[r²SCAN with semicore states] low-density non-crystalline InGaZnO4 (mass density 5.53 g/cm³), O atom (bonded to 1 In and 2 Ga at 1.87 to 2.20 Å), quenched structure 6, no defects (remark: such values missed their lab check; a learned potential made the glass): ¹⁷O quadrupolar coupling constant C_Q = 6.06 MHz
[LAK on r²SCAN geometries] amorphous In-Ga-Zn-O (In:Ga:Zn = 4:1:1), O atom (bonded to 3 In; 2.31 Å from the defect) at an O vacancy holding one H (charge +1; as H on metal; the missing O was bonded to 4 In; nearest metals In at 2.0 Å, In at 2.1 Å, In at 2.2 Å, In at 2.8 Å and In at 3.7 Å) (remark: such values missed their lab check; a learned potential made the glass): ¹⁷O quadrupolar coupling constant C_Q = 3.97 MHz
[LAK on r²SCAN geometries] amorphous In-Ga-Zn-O (In:Ga:Zn = 1:3:2), O atom (bonded to 1 In and 2 Ga; 3.03 Å from the defect) at an O vacancy holding one H (charge -1; as H on metal; the missing O was bonded to 2 In and 1 Ga; nearest metals Ga at 1.8 Å, In at 1.8 Å, In at 2.0 Å, Ga at 3.2 Å and Ga at 3.2 Å) (remark: such values missed their lab check; a learned potential made the glass; it may ionize in a larger cell; metals trap two of the electrons, and in HSE06 such forms are almost never as stable as charge +1): ¹⁷O quadrupolar coupling constant C_Q = 5.23 MHz
[LAK on r²SCAN geometries] a-In-Ga-O (cation ratio In:Ga = 1:1), O atom (of a hydroxyl; neighbours Ga at 1.93 Å (which has 5 O), In at 2.12 Å (5 O); H at 0.993 Å; 0.99 Å from the defect) at interstitial H (charge +1; as a hydroxyl; nearest metals Ga at 2.4 Å, In at 2.6 Å, In at 2.6 Å, In at 2.9 Å and In at 3.2 Å) (remark: such values missed their lab check; a learned potential made the glass): ¹⁷O quadrupolar coupling constant C_Q = 6.16 MHz, quadrupolar asymmetry parameter ηQ = 0.63
[HSE06 on r²SCAN geometries] amorphous In-Ga-Zn oxide (In:Ga:Zn = 1:1:2), O atom (bonded to 1 In, 1 Ga and 1 Zn; 3.53 Å from the defect) at an O vacancy (charge 0; the missing O was bonded to 2 In and 2 Zn; nearest metals Zn at 1.7 Å, In at 1.8 Å, In at 2.5 Å, Zn at 2.6 Å and Zn at 3.5 Å) (remark: such values missed their lab check; a learned potential made the glass): ¹⁷O quadrupolar coupling constant C_Q = 5.27 MHz
[r2SCAN] a-In-Zn-O (cation ratio In:Zn = 1:5), O atom (bonded to 1 In and 3 Zn; 3.19 Å from the defect) at interstitial H (charge -1; as H on metal; nearest metals Zn at 1.6 Å, Zn at 1.7 Å, Zn at 2.7 Å, Zn at 2.8 Å and In at 2.8 Å) (remark: such values missed their lab check; a learned potential made the glass; usually not the lowest form at this charge): ¹⁷O quadrupolar coupling constant C_Q = -1.17 MHz, quadrupolar asymmetry parameter ηQ = 0.78
[LAK on r²SCAN geometries] amorphous In-Ga-Zn-O (In:Ga:Zn = 5:1:6), O atom (bonded to 2 In and 2 Zn at 2.10 to 2.24 Å), quenched structure 2, no defects (remark: such values missed their lab check; a learned potential made the glass): ¹⁷O quadrupolar coupling constant C_Q = 1.89 MHz
[LAK on r²SCAN geometries] amorphous In-Ga-Zn-O (In:Ga:Zn = 1:2:1), O atom (bonded to 1 In and 2 Ga; 2.65 Å from the defect) at interstitial H (charge +1; as a hydroxyl; nearest metals Ga at 2.5 Å, In at 2.7 Å, Zn at 2.7 Å, In at 2.9 Å and Ga at 2.9 Å) (remark: such values missed their lab check; a learned potential made the glass): ¹⁷O quadrupolar coupling constant C_Q = 4.62 MHz
[LAK on r²SCAN geometries] amorphous In-Ga-Zn oxide (In:Ga:Zn = 5:1:3), O atom (bonded to 2 In and 1 Ga; 1.73 Å from the defect) at an O vacancy holding two H (charge +2; as one H on metal and a hydroxyl; the missing O was bonded to 2 In and 1 Zn; nearest metals In at 2.0 Å, In at 2.1 Å, Zn at 2.3 Å, In at 3.2 Å and Zn at 3.3 Å) (remark: such values missed their lab check; a learned potential made the glass): ¹⁷O quadrupolar coupling constant C_Q = 3.00 MHz
[HSE06 on r²SCAN geometries] amorphous Ga2O3 (a-Ga2O3), O atom (neighbours Ga at 1.88 Å (which has 4 O), Ga at 1.89 Å (4 O), Ga at 1.95 Å (5 O); 1.97 Å from the defect) at an O vacancy (charge +2; the missing O was bonded to 2 Ga; nearest metals Ga at 2.4 Å, Ga at 2.7 Å, Ga at 3.0 Å, Ga at 3.3 Å and Ga at 3.5 Å) (remark: such values missed their lab check; a learned potential made the glass): ¹⁷O quadrupolar coupling constant C_Q = 6.31 MHz, quadrupolar asymmetry parameter ηQ = 0.43
[HSE06 on r²SCAN geometries] amorphous In-Ga-Zn oxide (In:Ga:Zn = 3:1:1), O atom (bonded to 1 In, 1 Ga and 2 Zn; 2.34 Å from the defect) at an O vacancy holding two H (charge 0; as two H on metals; the missing O was bonded to 3 In and 1 Ga; nearest metals Ga at 1.8 Å, In at 2.3 Å, In at 2.7 Å, In at 2.7 Å and In at 3.4 Å) (remark: such values missed their lab check; a learned potential made the glass): ¹⁷O quadrupolar coupling constant C_Q = -2.07 MHz
[r²SCAN with semicore states] amorphous In-Ga-Zn oxide (In:Ga:Zn = 10:1:1), O atom (bonded to 4 In at 2.17 to 2.30 Å), defect-free, quenched sample 2 (remark: such values missed their lab check; a learned potential made the glass): ¹⁷O quadrupolar coupling constant C_Q = 3.22 MHz
[r2SCAN] amorphous In-Ga-Zn-O (In:Ga:Zn = 3:2:1), O atom (bonded to 1 In, 2 Ga and 1 Zn; 2.89 Å from the defect) at an O vacancy holding one H (charge -1; as H on metal; the missing O was bonded to 2 In and 2 Ga; nearest metals In at 2.0 Å, In at 2.3 Å, Ga at 2.3 Å, Ga at 2.3 Å and In at 2.9 Å) (remark: such values missed their lab check; a learned potential made the glass; it may ionize in a larger cell; metals trap two of the electrons, and in HSE06 such forms are almost never as stable as charge +1): ¹⁷O quadrupolar coupling constant C_Q = 3.07 MHz, quadrupolar asymmetry parameter ηQ = 0.20
[LAK on r²SCAN geometries] a-In-Zn-O (cation ratio In:Zn = 1:3), O atom (bonded to 1 In and 3 Zn at 1.97 to 2.22 Å), quenched structure 1, no defects (remark: such values missed their lab check; a learned potential made the glass): ¹⁷O quadrupolar coupling constant C_Q = 2.41 MHz
[LAK on r²SCAN geometries] a-In-Zn-O (cation ratio In:Zn = 1:1), O atom (bonded to 3 In and 1 Zn; 2.58 Å from the defect) at an O vacancy holding one H (charge -1; as H on metal; the missing O was bonded to 2 In and 1 Zn; nearest metals In at 1.6 Å, In at 1.8 Å, Zn at 2.3 Å, In at 3.2 Å and In at 3.3 Å) (remark: such values missed their lab check; a learned potential made the glass; the structure isn't a minimum in HSE06; it may ionize in a larger cell; metals trap two of the electrons, and in HSE06 such forms are almost never as stable as charge +1): ¹⁷O quadrupolar coupling constant C_Q = -1.24 MHz
[HSE06 on r²SCAN geometries] amorphous In-Ga-Zn-O (In:Ga:Zn = 2:1:1), O atom (bonded to 1 In, 1 Ga and 1 Zn; 1.55 Å from the defect) at interstitial H (charge +1; as a hydroxyl; nearest metals Ga at 2.3 Å, Zn at 2.5 Å, In at 2.7 Å, Ga at 2.7 Å and Zn at 2.8 Å) (remark: such values missed their lab check; a learned potential made the glass; the sign means little, as η is near 1): ¹⁷O quadrupolar coupling constant C_Q = -2.43 MHz